First-principles data

crystal & space group & case & method & result \\
\hline
monoclinic WOF₂ & C2/m & - & r2SCAN+rVV10 & mass per unit volume 8.10 g cm⁻³; formation energy ΔEcp relative to the most competing phases 157 meV per atom; cohesive energy Ec 5.61 eV atom⁻¹; total density of states (TDOS) at EF 0.24 per eV per atom \\
cubic Lu₄C₃ & I4̄3d & temperature: 600 & Boltzmann equation in r2SCAN & average lattice thermal conductivity at 600 K from the Boltzmann transport equation with r2SCAN 2.48 W/m-K; lowest directional κL at 600 K (r2SCAN, phonon BTE) 2.48 W/m-K; lattice thermal conductivity anisotropy ratio κ_max/κ_min at 600 K (BTE, r2SCAN) 1.00; mean relative phonon linewidth at 600 K (BTE, r2SCAN) 3.7 %; fractional contribution of intermode tunnelling to κph at T = 600 K from the phonon Boltzmann equation in r2SCAN 23 % \\